Calculations on Li2NaP (space group Fm-3m, #225) with AM05 yield a conduction-band effective mass of 0.31 m_e.

With LDA+SOC, we obtain for Cu2RhPt (space group Cmmm, #65) (on the lattice of PtAgCu2) a net magnetization of 0.0 Bohr magnetons per atom.

Calculations on CuAu-I ordered InGaAs2 (space group P-4m2) (+1% uniaxial strain along [001]) with r2SCAN meta-GGA yield an average transverse strain of -0.325 %.

With HSE06 hybrid DFT, we obtain for CdAgNaSiTe4 (space group I-4, #82) (on the lattice of NaAgZnSiTe4) a ⟨dNN⟩ of 2.629 Å and a ⟨d⟩ from the Cd site to its 4 NNs of 2.809 Å.